First-principles data

La2Si2O7 in the amorphous state, one triplet O2 molecule, energetically preferred site in one glass model, centered 2.81 Å from the nearest atom of the unperturbed network, closest approach O–O at 2.65 Å / r2SCAN on r2SCAN+rVV10 geometries (remark: not checked against measurements; a learned potential made the glass; the search can miss sites where the gas takes an electron or reacts) / energy of solution from the gas phase (negative if energetically favourable) 0.03 eV
O out-diffusion at the N-terminated ε-TaN(10-11) surface, 1.2 O atoms/nm², from the lowest-energy site at a depth of 2.15–4.3 Å to the lowest-energy site within 2.15 Å below the surface / RPBE on rescaled rev-vdW-DF2 geometries (remark: not checked against measurements; the saddle leads to a state with a displaced host atom; not the effective barrier, as the route passes a lower minimum that would trap the atom) / energy of the saddle point relative to the starting site, without zero-point energy 0.99 eV
gaseous YH(NHMe)2, name: hydridobis(methylamido)yttrium / binary-encounter-Bethe (BEB) theory on G0W0 levels//ωB97X-D3(BJ) (remark: not checked against measurements) / total cross section for ionization by electron impact at 70 eV 17.7 Å² / total cross section for ionization by electron impact at 100 eV 17.0 Å² / total cross section for ionization by electron impact at 200 eV 13.3 Å² / total cross section for ionization by electron impact at 500 eV 7.70 Å² / total cross section for ionization by electron impact at 1000 eV 4.65 Å²
AlN(0001) with 3/4 ML NH2 and 1/4 ML NH3 on the Al top layer, one impact of a neutral 25 eV Ar atom, normal incidence at 0 K, aimed 0.1 Å off the highest Al, the path missing an H 0.6 Å above the top by 0.75 Å and a second H 0.5 Å above the top by 0.90 Å / r2SCAN molecular dynamics (remark: the total energy wasn't well conserved; one trajectory, not a mean) / final E_k(remaining atoms) at t = 277 fs 7.10 eV / end-of-run PE gain (after 277 fs) 7.97 eV / accumulated damping loss E_damp to the surrounding solid at the last time step (t = 277 fs) 7.41 eV